Computed values

compound; space group; system; functional; remark; result
amorphous In-Ga-Zn oxide (In:Ga:Zn = 1:4:1); -; mean spectrum of 8 random O atoms, defect-free, quenched sample 1, 1 eV broadening, energy scale calibrated to ZnO's measured peak; r2SCAN with a full core hole; "not checked against measurements; a learned potential made the glass"; peak cross-section of the O K-edge absorption (the only peak) 1.14 Mb
(100) face of germanium in the 2×1 reconstruction, with each dimer passivated by one OH and one H and OH confined to one side of the row; -; etch step (*Ge)2(*GeH)Ge(OH) + HBr(g) → (*Ge)2(*GeH)GeBr + H2O(g) (HBr replacing OH), at the Ge initially bonded to O at 1.80 Å and to Ge at 2.44, 2.45 and 2.52 Å, breaking its 1.80 Å bond, 1.28 nm² cell; HSE06-D3(BJ)//r2SCAN+rVV10; its k-points omit Γ, so the gap may be too wide; "computed gap of the thin slab with its surface states (before the step) 1.77 eV; highest occupied level of the slab (before the step, relative to vacuum) -5.31 eV; lowest unoccupied level of the slab (before the step, relative to vacuum) -3.54 eV; computed gap of the thin slab with its surface states (after the step, with any gaseous product gone) 1.76 eV; highest occupied level of the slab (after the step, with any gaseous product gone, relative to vacuum) -5.58 eV; lowest unoccupied level of the slab (after the step, with any gaseous product gone, relative to vacuum) -3.82 eV"
an intermediate of the gas-phase ligand exchange WO2Cl2 + AlH(CH3)2 → WH(O)2Cl + Al(CH3)2Cl; -; singlet, with both the old and the new bonds; ωB97X-D3(BJ); -; "entropy at 298 K and 1 bar relative to the separated reactants -171.4 J/(mol K); W-Al distance (additional bond between the two reactants) 3.09 Å; W-Al Mayer bond order (additional bond between the two reactants) 0.17; total Hirshfeld charge on the first reactant's atoms -0.09 e"
4H-SiC; -; Ca atom occupying a Si lattice site (Ca_Si), 4H polytype, charge +1, spin 3/2, on the quasi-cubic site of Si, about Cs symmetry, nucleus: C with 3 Si at 1.85 to 1.86 Å and 1 Ca at 2.25 Å, with the most spin, mean of 2 alike; HSE06; "a state with opposed spins is lower; the ground state is unsure"; "isotropic ¹³C hyperfine coupling a 17.2 MHz; axial ¹³C hyperfine coupling b (A∥ = a + 2b) 18.3 MHz; net spin on the atom (in its Voronoi cell) 0.580 electrons; net s spin on the atom (in its PAW sphere) 0.018 electrons; net p spin on the atom (in its PAW sphere) 0.306 electrons"
bare anatase TiO2(001); -; "etch step *TiF2 + HF(g) → *TiF2-F + H (on 1 F) (HF splitting its H-F bond; once the site has reacted with 2 HF), 1.28 nm² cell"; r2SCAN+rVV10; "not checked against measurements; other bonds change too; the product isn't quite the equation's; the surface is metastable, as it has a lower form"; reaction energy (from the separated reactants to the product) -0.83 eV
hafnon (HfSiO4); -; F-La pair (F_O–La_Hf), Cs geometry, charge q = 0; PBEsol at r2SCAN's lattice; -; bond length F-Si (at the defect) 1.654 Å
Si3N4/GaN (polar faces); -; "N atom (bonded to 1 H at 1.02 Å and 3 Ga at 1.93 to 1.95 Å; bonded to the added H; 0.9 Å into the GaN from the interface at the N face (000-1) of GaN) at interstitial H (charge +1; 0.2 Å into the amorphous Si3N4 from the interface at the N face (000-1) of GaN) in a stack"; r2SCAN ΔSCF on HSE06 geometries; "atoms' shifts narrowly missed their lab check; one small model of the interface"; core-level N 1s binding-energy shift (relative to the same atom without the defect) 2.59 eV
bare cubic TaN(100), distorted; -; "reaction Hf(NMe2)3* → Hf(NMe2)2* + NMe2* (further dissociation; following Hf(NMe2)4 → Hf(NMe2)3* + NMe2*; the grafted Hf is bonded to one N of the surface), cell cross-section 1.54 nm² parallel to the surface"; rev-vdW-DF2//r2SCAN+rVV10; "not checked against measurements; its electronic state is in doubt; the ideal slab's distortion is peculiar to this cell"; "activation barrier 1.29 eV; reverse barrier 0.32 eV"
wurtzite GaN; -; Fe-H pair (Fe_Ga–H_i), M_tot = 5 μ_B at q = +1, M_tot = 4 μ_B at q = 0, metastable state at q = +1; r²SCAN; "the carrier changes its orbital on the way; one vibration describes it poorly; such barriers missed their lab check, and real ones can be far lower"; classical capture barrier from the configuration-coordinate curves (hole capture at charge 0) 0.04 eV
Ta-site Be in amorphous Ru37Ta37N26; -; site-averaged; r²SCAN; "not checked against measurements; a learned potential made the glass; some hops differ from the host atom's; only 1 site gave a value; sites were chosen for an easy hop of the host's atom"; activation energy of the vacancy hop relative to Ta's own (barrier difference less binding) -1.75 eV
(100) silicon with a 2×1 dimer reconstruction and every dimer atom singly H-terminated; -; "etch step (*Si)SiBr3 + Br2(g) → *SiBr + SiBr4(g) (Br2 breaking the last Si-Si back bond; once the site has reacted with 2 HBr), computational cell spanning 1.18 nm² in the surface plane"; HSE06-D3(BJ)//r2SCAN+rVV10; "its k-points omit Γ, so the gap may be too wide; may include the relief of strain in an etched pit"; "computed gap of the thin slab with its surface states (after the step, with any gaseous product gone) 2.29 eV; highest occupied level of the slab (after the step, with any gaseous product gone, relative to vacuum) -5.66 eV; lowest unoccupied level of the slab (after the step, with any gaseous product gone, relative to vacuum) -3.37 eV"
HfOF2 in amorphous form; -; reaction Hf* + 4 F* + H2(g) → Hf vacancy + HfHF3(g) + HF(g) at a top Hf atom (originally bonded to 6 F), simulation cell with a 1.39 nm² cross-section parallel to the surface; HSE06-D3(BJ)//r2SCAN+rVV10; "r2SCAN+rVV10 missed its lab check on which materials etch; one site of one small amorphous model"; overall reaction energy per atom removed 4.50 eV
gas-phase dissociative ionization e⁻ + TeMe(NEt2) → Te(NEt2)⁺ + CH3 + 2 e⁻; -; -; ωB97M-V//ωB97X-D3(BJ); "not checked against measurements; a ground state's spin is unsure; spin-contaminated"; thermochemical threshold energy at 0 K 9.39 eV
germanium dangling bond with two Si back-bonds and one Ge back-bond near the SiO2/Si0.5Ge0.5(001) interface, Si0.5Ge0.5 relaxed; -; 0.5 Å into the Si0.5Ge0.5 from interface 2, total charge 0, reaction: Ge• + HF → Ge-F + H; r2SCAN+rVV10; "one path at one site in one model; the released atom ends up bonded, not free; not checked against measurements"; "forward barrier 1.08 eV; reverse barrier 1.21 eV; reaction energy (final less initial state) -0.12 eV"
second intermediate in the aqueous cleavage of the Si-Si bond of Si(OH)-Si at a corner of a ten-atom cage cut from silicon and capped with H, as on a (111) face (a cluster model of silicon) by F⁻ with NH4⁺; -; "3 further explicit waters, etchant at 1 mol/L, its parts already together, associative path; at this point: with the bond broken and a new group on the center"; B3LYP-D4/C-PCM; -; "Si-Si distance (bond to the leaving group) 2.945 Å; Si-F distance (new bond) 1.705 Å; angle between the new bond and the bond to the leaving group 177 degrees"
AlN(0001), with OH on three in four of the top Al atoms and H2O on the rest; -; "band of the Al-O stretch of OH bonded to Al (mixed with the motion of the slab's own bonds; the lower in wavenumber of 2 such; 8 modes per cell), 1.0 nm² cell"; rev-vdW-DF2; "not checked against measurements; the slab has an unscreened polarization field"; infrared intensity (per cell, field normal to the surface) 7.2 km/mol
clean m-HfO2(001); -; "C atom (in C4H13N2Si; bonded to 3 H and N; one of 4 alike) of reacted SiH(NMe2)3 (split into C4H13N2Si (on Hf and O) and C2H6N (on Hf)), coverage 0.95 × 10¹⁴ cm⁻²"; HSE06 ΔSCF on r2SCAN+rVV10 geometries; "its lab check passed, but had no case like this; the surface is metastable, as it has a lower form; other products may be lower"; core-level C 1s binding energy (from the vacuum level of the adsorbate-free surface, calibrated to one measured line) 291.32 eV
α-cristobalite SiO2(101) surface with 4.9 single silanol groups/nm²; -; reaction O-H* + GeF4 → O-GeF3* + HF (first ligand exchange), calculated in a cell of 1.63 square nanometers; HSE06-D3(BJ)//r2SCAN+rVV10 with a ωB97M-V cluster correction; "r2SCAN+rVV10 missed its lab check on barriers; the saddle covers only part of the step"; "activation barrier (from the adsorbed state) 0.56 eV; transition-state energy (relative to the separated reactants) -0.03 eV; overall barrier (largest rise from any state to a later one, desorption included) 0.56 eV"
gaseous ethanol (EtOH); -; C atom (bonded to 3 H and C), free molecule; CCSD(T) with a fixed core hole on r2SCAN+rVV10 geometries; -; core-level C 1s binding-energy shift (relative to C bonded to 4 H in gaseous CH4) -0.12 eV
the aqueous cleavage of the Si-O bond of Si(OH)2F-OSi(OH)3 (a cluster model of SiO2) by HF2⁻; -; 4 further explicit waters, etchant at 1 mol/L, associative path; LC-ωPBE-D3(BJ)/SMD//B3LYP-D4; "this method missed its lab check; the change with temperature is unreliable; the vibrations don't confirm a saddle"; log10 of the Eyring rate per bond in s⁻¹ (80 °C, 1 mol/L of etchant) 5.3
O vacancy close to the Ge(111)/GeO2 interface; -; a-GeO2 side, 1.4 Å from interface 1, site with 2 Ge nearest neighbors; HSE06; "one site in one model; one charge is only metastable; not converged with the cell's size; this method missed its lab check"; "transition level above valence band of amorphous GeO2 (+1/0) 1.82 eV; transition level below conduction band of amorphous GeO2 (+1/0) 3.36 eV"
MgZn7Se8; F-43m; Ir on Zn's site, an ordered alloy, on the 4b site with 4 Se neighbours at a mean 2.47 Å, in the growth that favours it most, with chemical potentials relative to the elements of 0 eV for Ir and -1.08 eV for Zn; r2SCAN with HSE06 band edges; not checked against measurements; formation energy with Fermi level in mid gap 2.47 eV
ordered Mg0.5Zn0.5Se; P-4m2, #115; Ca atom occupying a Mg lattice site (Ca_Mg), ordered phase of the alloy; HSE06; -; only stable charge 0.00 e
GaF3(01-12) plus one GaF3 unit; -; reaction GaBr3* → GaBr3(g) at the added Ga atom (originally bonded to 6 F), simulation cell with a 2.01 nm² cross-section parallel to the surface; HSE06-D3(BJ)//r2SCAN+rVV10; not checked against measurements; desorption energy of the etch product 2.03 eV
Ruddlesden-Popper-type Ba4Ti3O10; -; stress-free, space group Fmm2, the ideal Ruddlesden-Popper cell's axes a ≤ b, single domain at 0 K and fixed strain; LDA; "the same calculation in r2SCAN+rVV10 missed its lab check; functionals disagree over twofold along one direction; the cell is polar, so this may be a frozen ferroelectric's response"; "lowest principal static permittivity 37.1; middle principal static permittivity 99.5; highest principal static permittivity 156"
the reaction Co(CH2CHCH2)(CO)3* + H* → Co(CO)3* + CH3CHCH2* on Si-terminated CoSi2(111) precovered with 8.1 H per nm²; -; 1.49 nm² cell; harmonic transition-state theory on RPBE//rev-vdW-DF2; "the layer has a lower arrangement that the search missed; the barrier may be far too high, as the path may not begin at the reactant's lowest pose; only an estimate, as no saddle converged; may be too fast, as any rise to the separated fragments isn't counted"; "log10 of the forward rate constant in s⁻¹ (200 °C, per site at unit coverages) -6.1; log10 of the forward rate constant in s⁻¹ (300 °C, per site at unit coverages) -2.7; log10 of the forward rate constant in s⁻¹ (400 °C, per site at unit coverages) -0.2"
amorphous gallium zinc oxide with an atomic Ga:Zn ratio of 1:2; -; random O atom, defect-free; LAK with a full core hole on r2SCAN geometries; "such values missed their lab check; a learned potential made the glass"; "onset of the O K-edge absorption (where the cross-section reaches 0.25 Mb, with 1 eV broadening, calibrated to ZnO's measured peak, mean over the 11 sites where it's bonded to 1 Ga and 2 Zn) 532.12 eV; onset of the O K-edge absorption (where the cross-section reaches 0.25 Mb, with 1 eV broadening, calibrated to ZnO's measured peak, mean over the 18 sites where it's bonded to 1 Ga and 3 Zn) 532.40 eV; onset of the O K-edge absorption (where the cross-section reaches 0.25 Mb, with 1 eV broadening, calibrated to ZnO's measured peak, mean over the 6 sites where it's bonded to 4 Zn) 532.02 eV; centroid of the O K-edge absorption (over 528 to 548 eV, with 1 eV broadening, calibrated to ZnO's measured peak, mean over 56 sites) 538.61 eV; centroid of the O K-edge absorption (over 528 to 548 eV, with 1 eV broadening, calibrated to ZnO's measured peak, lowest of 56 sites) 538.19 eV; centroid of the O K-edge absorption (over 528 to 548 eV, with 1 eV broadening, calibrated to ZnO's measured peak, highest of 56 sites) 539.05 eV"
O vacancy close to the Ge(001)/SiO2 interface; -; 0.5 Å into the amorphous SiO2 from interface 1, total charge 0, reaction: Si-Ge + H2 → Si-H + H-Ge; r2SCAN + harmonic transition-state theory; "one path at one site in one model; an end point may not be fully relaxed; may include a change elsewhere in the stack; more than one step, with one saddle converged; only H's modes are counted; no tunnelling; not checked against measurements"; "kinetic isotope effect on the reverse rate, hydrogen over deuterium (at 125 °C) 1.6; kinetic isotope effect on the reverse rate, hydrogen over deuterium (at 400 °C) 1.4"
the reaction Ru(EtCp)(dmpd)* → Ru(dmpd)* + (EtCp)* on Ru(0001) precovered with 7.5 CO per nm²; -; 1.59 nm² cell, dmpd: 2,4-dimethylpentadienyl; harmonic transition-state theory on r2SCAN+rVV10//rev-vdW-DF2; "the same calculation in rev-vdW-DF2 missed its lab check on clean surfaces' barriers; a lower path may have been missed; the saddle is mainly another motion than the bond's breaking; may be too fast, as any rise to the separated fragments isn't counted"; "log10 of the forward rate constant in s⁻¹ (200 °C) 3.1; log10 of the forward rate constant in s⁻¹ (300 °C) 4.8; log10 of the forward rate constant in s⁻¹ (400 °C) 6.0"
zinc-blende Si0.5Ge0.5; F-43m, #216; Mn interstitial (Mn_i), an ordered alloy, charge +1, spin 2, about C3v symmetry, nucleus: Ge with 4 Si at 2.40 to 2.46 Å and 1 Mn at 2.81 Å, 2.81 Å from the atom with the most spin, mean of 3 alike; PBEsol on HSE06 geometries; -; net spin on the atom (in its Voronoi cell) 0.039 electrons
SiH3N(CH3)2* → SiH2N(CH3)2* + H* on tetragonal MoSi2(112), Si-terminated, 8.1 CO nm⁻² precoverage; -; 1.24 nm² of surface per periodic cell; r2SCAN+rVV10//rev-vdW-DF2; "the same calculation in rev-vdW-DF2 missed its lab check on clean surfaces' barriers; the layer has a lower arrangement that the search missed; the surface itself rearranges; counts from the reactant's rearranged layer; the top may be too high, as its layer is in a higher form than the reactant's; may include a further rebuilding of the surface; only an estimate, as no saddle converged"; energy of the transition state relative to the gas-phase reactant 0.66 eV
a-InGaZnO4 (low density, 5.24 g/cc); -; "H atom (neighbours Ga at 1.72 Å (which has 4 O), Zn at 1.74 Å (3 O); nearest O at 2.48 and 2.61 Å) at an O vacancy holding one H (charge 0; as H on metal; the missing O was bonded to 2 Ga and 1 Zn; nearest metals Ga at 1.7 Å, Zn at 2.0 Å, Ga at 2.3 Å, Zn at 3.0 Å and Zn at 3.4 Å)"; LAK on r2SCAN geometries; "not checked against measurements; a learned potential made the glass; it may ionize in a larger cell; this form is never the stable one in HSE06"; "isotropic ¹H hyperfine coupling 9.6 MHz; principal ¹H hyperfine value (smallest in size) 8.5 MHz; principal ¹H hyperfine value (middle in size) 8.8 MHz; principal ¹H hyperfine value (largest in size) 11.6 MHz"